Simulation summary

transition-state theory on r2SCAN+rVV10 gives the etch step (*Si)(*SiH)2SiH + HBr(g) → (*Si)(*SiH)2SiBr + H2(g) (HBr replacing H) on (110) surface of silicon with every outermost atom terminated by a single hydrogen atom (supercell cross-section 1.25 nm²) (remark: this method missed its lab check on barriers) a log₁₀ of the barrier-crossing rate (s⁻¹ per free site) from the gas phase at 25 °C and 1 Torr of -15.3, a log₁₀ of the barrier-crossing rate (s⁻¹ per free site) from the gas phase at 250 °C and 1 Torr of -7.3, a log₁₀ of the barrier-crossing rate (s⁻¹ per free site) from the gas phase at 600 °C and 1 Torr of -2.9 and a decadic logarithm of the barrier-crossing rate constant in s⁻¹ from the adsorbed state at 25 °C of -7.7.
transition-state theory on rev-vdW-DF2//r2SCAN+rVV10 predicts that the etch step SOCl2(g) → Cl (on 1 Hf) + SOCl (on 1 Hf and 1 O) (SOCl2 breaking its S-Cl bond) on bare a-HfO$_2$ slab (1.19 nm^2 surface supercell) (remark: not checked against measurements; one patch of a glass that a learned potential made) has a log10 r (r in s⁻¹ per free site) from the gas phase at 1 Torr, 600 °C of 4.4, a common logarithm of the elementary-step rate constant in s⁻¹ at 25 °C, referenced to the adsorbed state of 5.8, a common logarithm of the elementary-step rate constant in s⁻¹ at 250 °C, referenced to the adsorbed state of 8.4 and a common logarithm of the elementary-step rate constant in s⁻¹ at 600 °C, referenced to the adsorbed state of 9.9.
transition-state theory on HSE06-D3(BJ)//r2SCAN+rVV10 predicts that the etch step (*N)2SiF2 + HCl(g) → (*N)SiClF2 + *NH (HCl breaking the Si-N back bond; once the site has reacted with 1 HF) on amorphous Si3N4 with 4.3 NH2 and 4.3 NH per nm² (at the Si that starts bonded to F at 1.59, F at 1.61, N at 1.73 and N at 1.75 Å, whose 1.73 Å bond breaks, 1.16 nm² cell) (remark: r2SCAN+rVV10 missed its lab check on barriers; its edge-sharing tetrahedra may be unusually reactive; one patch of a glass that a learned potential made; one site of one small amorphous model; the surface is metastable, as it has a lower form) has a log₁₀ of the barrier-crossing rate (s⁻¹ per free site) from the gas phase at 25 °C and 1 Torr of -15.5, a log₁₀ of the barrier-crossing rate (s⁻¹ per free site) from the gas phase at 250 °C and 1 Torr of -8.0, a log₁₀ of the barrier-crossing rate (s⁻¹ per free site) from the gas phase at 600 °C and 1 Torr of -4.0, a decadic logarithm of the barrier-crossing rate constant in s⁻¹ from the adsorbed state at 25 °C of -11.9, a decadic logarithm of the barrier-crossing rate constant in s⁻¹ from the adsorbed state at 250 °C of -1.9 and a decadic logarithm of the barrier-crossing rate constant in s⁻¹ from the adsorbed state at 600 °C of 3.4.
transition-state theory on RPBE//r2SCAN+rVV10 predicts that the reaction PH3(g) → PH2* + H* (dissociative adsorption) at neighbouring atoms of two dimers in one row (bare Ge and bare Ge) on adsorbate-free Si(001)-(2×1) (periodic surface cell, 2.36 nm²) (remark: r2SCAN+rVV10 missed its lab check on barriers; a higher saddle may lie on the way; the path was followed in a higher electronic state) has a log10 r (r in s⁻¹ per free site), from the gas phase at 1 Torr and 400 °C of -1.1, a log10 r (r in s⁻¹ per free site), from the gas phase at 1 Torr and 600 °C of -0.2, a log10 r (r in s⁻¹ per free site), from the gas phase at 1 Torr and 800 °C of 0.3 and a log10 r (r in s⁻¹ per free site), from the gas phase at 1 Torr and 1000 °C of 0.7.
transition-state theory on HSE06-D3(BJ)//r2SCAN+rVV10 gives the reaction O-HfI3* + H2O → O-HfI2(OH)* + HI (co-reactant's ligand exchange; following O-H* + HfI4 → O-HfI3* + HI; the grafted Hf is bonded to one O and one OH of the surface) on α-cristobalite SiO$_2$(101) surface with a single-silanol density of 4.9 nm⁻² (periodic surface cell, 1.63 nm²) (remark: r2SCAN+rVV10 missed its lab check on barriers; the products lie above the transition state) a log10 r (r in s⁻¹ per free site), from the gas phase at 1 Torr and 300 °C of 3.5, a log10 r (r in s⁻¹ per free site), from the gas phase at 1 Torr and 400 °C of 3.4, a log k (base 10, s⁻¹) referenced to the adsorbed state, T = 100 °C of 0.2, a log k (base 10, s⁻¹) referenced to the adsorbed state, T = 200 °C of 3.0, a log k (base 10, s⁻¹) referenced to the adsorbed state, T = 300 °C of 4.8 and a log k (base 10, s⁻¹) referenced to the adsorbed state, T = 400 °C of 6.0.
transition-state theory on rev-vdW-DF2//r2SCAN+rVV10 predicts that the reaction SiCl3CH3(g) → SiCl2CH3* + Cl* (dissociative adsorption) at two neighbouring atoms of a step's edge (bare C and bare C) on bilayer-stepped 4H-SiC(0001), otherwise H-saturated (periodic surface cell, 2.62 nm²) (remark: r2SCAN+rVV10 missed its lab check on barriers; a spin crossing wasn't calculated; the saddle may be that of another motion) has a log10 r (r in s⁻¹ per free site), from the gas phase at 1 Torr and 1100 °C of -2.5, a log10 r (r in s⁻¹ per free site), from the gas phase at 1 Torr and 1350 °C of -2.0 and a log10 r (r in s⁻¹ per free site), from the gas phase at 1 Torr and 1600 °C of -1.6.
transition-state theory on HSE06-D3(BJ)//r2SCAN+rVV10 gives the etch step *AsH + HCl(g) → Cl (on 2 Ga) + *AsH-H (HCl splitting its H-Cl bond) on GaAs(100)-(2×2), ending in As dimers with one H each (1.28 nm² cell) (remark: not checked against measurements) a log10 r (r in s⁻¹ per free site) from the gas phase at 1 Torr, 25 °C of -6.8, a log10 r (r in s⁻¹ per free site) from the gas phase at 1 Torr, 250 °C of -2.5, a log10 r (r in s⁻¹ per free site) from the gas phase at 1 Torr, 600 °C of -0.1, a common logarithm of the elementary-step rate constant in s⁻¹ at 25 °C, referenced to the adsorbed state of -3.6, a common logarithm of the elementary-step rate constant in s⁻¹ at 250 °C, referenced to the adsorbed state of 3.2 and a common logarithm of the elementary-step rate constant in s⁻¹ at 600 °C, referenced to the adsorbed state of 6.9.
transition-state theory on rev-vdW-DF2//r2SCAN+rVV10 predicts that the ligand transfer F* + BCl3 → Cl* + BFCl2, which hands Cl to a top Y atom (originally bonded to 8 F) on (010)-oriented YF$_3$ surface (1.66 nm^2 surface supercell) (remark: r2SCAN+rVV10 missed its lab check on barriers; a lower path may exist; the products lie above the transition state; the saddle may be that of another motion) has a log10 r (r in s⁻¹ per free site) from the gas phase at 1 Torr, 250 °C of 4.4, a log10 r (r in s⁻¹ per free site) from the gas phase at 1 Torr, 350 °C of 3.8, a common logarithm of the elementary-step rate constant in s⁻¹ at 150 °C, referenced to the adsorbed state of 9.6, a common logarithm of the elementary-step rate constant in s⁻¹ at 250 °C, referenced to the adsorbed state of 10.1 and a common logarithm of the elementary-step rate constant in s⁻¹ at 350 °C, referenced to the adsorbed state of 10.5.
transition-state theory on HSE06-D3(BJ)//r2SCAN+rVV10 predicts that the reaction H2S(g) → SH* + H* (dissociative adsorption; SH goes to the In atom and H to the P atom) at two bonded surface atoms (bare In and bare P) on clean InP(110) (1.47 nm² cell) (remark: r2SCAN+rVV10 missed its lab check on barriers) has a log10 of the barrier-crossing rate in s⁻¹ per vacant site from the gas phase at 400 °C and 1 Torr of 2.8, a log10 of the barrier-crossing rate in s⁻¹ per vacant site from the gas phase at 550 °C and 1 Torr of 2.8, a log10 of the barrier-crossing rate in s⁻¹ per vacant site from the gas phase at 700 °C and 1 Torr of 2.9, a decadic logarithm of the unimolecular rate constant (s⁻¹) for reaction of the adsorbed complex at 400 °C of 6.6, a decadic logarithm of the unimolecular rate constant (s⁻¹) for reaction of the adsorbed complex at 550 °C of 7.8 and a decadic logarithm of the unimolecular rate constant (s⁻¹) for reaction of the adsorbed complex at 700 °C of 8.6.
transition-state theory on RPBE//r2SCAN+rVV10 gives the ligand transfer F* + BCl3 → Cl* + BFCl2, which hands Cl to a top Hf atom (originally bonded to 6 F) on amorphous form of HfF$_4$ (1.39 nm^2 surface supercell) (remark: r2SCAN+rVV10 missed its lab check on barriers; a lower path may exist; much of the barrier may be the way back from a partly reacted state; one site of one small amorphous model; this method's largest rise lies between other states) a log10 r (r in s⁻¹ per free site) from the gas phase at 1 Torr, 150 °C of -7.8, a log10 r (r in s⁻¹ per free site) from the gas phase at 1 Torr, 250 °C of -6.2 and a log10 r (r in s⁻¹ per free site) from the gas phase at 1 Torr, 350 °C of -5.0.
transition-state theory on rev-vdW-DF2//r2SCAN+rVV10 gives the ligand transfer F* + SiCl(CH3)3 → Cl* + SiF(CH3)3, which hands Cl to a top La atom (originally bonded to 9 F) on (0001)-oriented LaF$_3$ surface (1.33 nm^2 surface supercell) (remark: r2SCAN+rVV10 missed its lab check on barriers) a log10 r (r in s⁻¹ per free site) from the gas phase at 1 Torr, 150 °C of -5.0, a log10 r (r in s⁻¹ per free site) from the gas phase at 1 Torr, 250 °C of -4.2, a log10 r (r in s⁻¹ per free site) from the gas phase at 1 Torr, 350 °C of -3.6, a common logarithm of the elementary-step rate constant in s⁻¹ at 150 °C, referenced to the adsorbed state of 1.8, a common logarithm of the elementary-step rate constant in s⁻¹ at 250 °C, referenced to the adsorbed state of 3.6 and a common logarithm of the elementary-step rate constant in s⁻¹ at 350 °C, referenced to the adsorbed state of 4.8.
transition-state theory on RPBE//r2SCAN+rVV10 gives the reaction SiH2Cl2(g) → SiH2Cl* + Cl* (dissociative adsorption) at the two atoms of one dimer (bare Si and bare Si) on Si(001) 2×1 surface, H-terminated away from the reaction site, with one Sb atom in the nearest top-layer site of the same kind not bonded to the reaction site (no H bonded to Sb, surface unit cell of 2.36 nm²) (remark: r2SCAN+rVV10 missed its lab check on barriers) a log10 r (r in s⁻¹ per free site), from the gas phase at 1 Torr and 400 °C of -0.9, a log10 r (r in s⁻¹ per free site), from the gas phase at 1 Torr and 600 °C of -0.4, a log10 r (r in s⁻¹ per free site), from the gas phase at 1 Torr and 800 °C of 0.0 and a log10 r (r in s⁻¹ per free site), from the gas phase at 1 Torr and 1000 °C of 0.3.
transition-state theory on HSE06-D3(BJ)//r2SCAN+rVV10 gives the reaction H(g) + H* → H2(g) (abstraction by a radical) at a surface N adatom on H-covered GaN(0001)-2×2 with N adatoms (1.05 nm² cell) (remark: r2SCAN+rVV10 missed its lab check on barriers) a log10 r (r in s⁻¹ per free site), from the gas phase at 1 Torr and 700 °C of 3.4, a log10 r (r in s⁻¹ per free site), from the gas phase at 1 Torr and 900 °C of 3.8 and a log10 r (r in s⁻¹ per free site), from the gas phase at 1 Torr and 1100 °C of 4.1.
transition-state theory on RPBE//r2SCAN+rVV10 predicts that the etch step *Ge + *OH + HF(g) → *Ge-F + H2O(g) (HF turning OH into H2O; once the site has reacted with 1 HF) on bare rutile GeO2(110) (1.07 nm² cell) (remark: not checked against measurements; sensitive to the slab's thickness; the products lie above the transition state) has a log10 r (r in s⁻¹ per free site) from the gas phase at 1 Torr, 600 °C of 1.7.
transition-state theory on HSE06-D3(BJ)//r2SCAN+rVV10 predicts that the reaction SiCl2(g) + H* → SiHCl2* (insertion in a surface bond) at a surface Sn atom next to Ge on hydrogen-covered germanium (001) 2×1 surface (periodic surface cell, 2.56 nm²) (remark: not checked against measurements) has a log10 r (r in s⁻¹ per free site), from the gas phase at 1 Torr and 300 °C of 4.7, a log10 r (r in s⁻¹ per free site), from the gas phase at 1 Torr and 400 °C of 4.2, a log10 r (r in s⁻¹ per free site), from the gas phase at 1 Torr and 500 °C of 3.9, a log k (base 10, s⁻¹) referenced to the adsorbed state, T = 300 °C of 8.4, a log k (base 10, s⁻¹) referenced to the adsorbed state, T = 400 °C of 9.1 and a log k (base 10, s⁻¹) referenced to the adsorbed state, T = 500 °C of 9.6.
transition-state theory on r2SCAN+rVV10 predicts that the ligand transfer F* + Zn(CH3)2 → CH3* + ZnF(CH3), which hands CH3 to a top Zn atom (originally bonded to 4 F and 1 O) on fluorinated wurtzite ZnO (10-10) surface with an F coverage of 11.9 nm⁻² (1.34 nm^2 surface supercell) (remark: this method missed its lab check on barriers; other bonds change too; the products lie above the transition state; the surface is metastable, as it has a lower form) has a log10 r (r in s⁻¹ per free site) from the gas phase at 1 Torr, 350 °C of 4.6, a decadic logarithm of the reaction rate constant in s⁻¹ for an intermediate passing over the barrier at 150 °C of 7.3, a decadic logarithm of the reaction rate constant in s⁻¹ for an intermediate passing over the barrier at 250 °C of 8.3 and a decadic logarithm of the reaction rate constant in s⁻¹ for an intermediate passing over the barrier at 350 °C of 9.0.
transition-state theory on HSE06-D3(BJ)//r2SCAN+rVV10 gives the etch step (*Ge)3GeH + HCl(g) → (*Ge)3GeCl + H2(g) (HCl replacing H) on (111) surface of germanium with every outermost atom terminated by a single hydrogen atom (supercell cross-section 1.25 nm²) (remark: r2SCAN+rVV10 missed its lab check on barriers) a log₁₀ of the barrier-crossing rate (s⁻¹ per free site) from the gas phase at 25 °C and 1 Torr of -14.8, a log₁₀ of the barrier-crossing rate (s⁻¹ per free site) from the gas phase at 250 °C and 1 Torr of -6.8, a log₁₀ of the barrier-crossing rate (s⁻¹ per free site) from the gas phase at 600 °C and 1 Torr of -2.4, a decadic logarithm of the barrier-crossing rate constant in s⁻¹ from the adsorbed state at 25 °C of -8.7 and a decadic logarithm of the barrier-crossing rate constant in s⁻¹ from the adsorbed state at 250 °C of 0.4.
transition-state theory on ωB97M-V//r2SCAN+rVV10 predicts that the ligand transfer F* + SiCl4 → Cl* + SiFCl3, which hands Cl to a top Al atom (originally bonded to 2 O and 2 F) on amorphous Al$_2$O$_3$ with 7.2×10¹⁴ F atoms/cm² (1.11 nm^2 surface supercell) (remark: r2SCAN+rVV10 missed its lab check on barriers; one patch of a glass that a learned potential made; the surface is metastable, as it has a lower form) has a log10 r (r in s⁻¹ per free site) from the gas phase at 1 Torr, 150 °C of -1.4, a log10 r (r in s⁻¹ per free site) from the gas phase at 1 Torr, 250 °C of -1.0, a log10 r (r in s⁻¹ per free site) from the gas phase at 1 Torr, 350 °C of -0.6, a common logarithm of the elementary-step rate constant in s⁻¹ at 150 °C, referenced to the adsorbed state of 3.5, a common logarithm of the elementary-step rate constant in s⁻¹ at 250 °C, referenced to the adsorbed state of 5.0 and a common logarithm of the elementary-step rate constant in s⁻¹ at 350 °C, referenced to the adsorbed state of 6.1.
transition-state theory on RPBE//r2SCAN+rVV10 predicts that the etch step HF(g) → F (on 2 Cu) + H (on 3 Cu) (HF breaking its H-F bond) on clean Cu(110) surface (1.08 nm^2 surface supercell) (remark: not checked against measurements) has a log10 r (r in s⁻¹ per free site) from the gas phase at 1 Torr, 25 °C of -4.6, a log10 r (r in s⁻¹ per free site) from the gas phase at 1 Torr, 250 °C of -1.2 and a log10 r (r in s⁻¹ per free site) from the gas phase at 1 Torr, 600 °C of 0.8.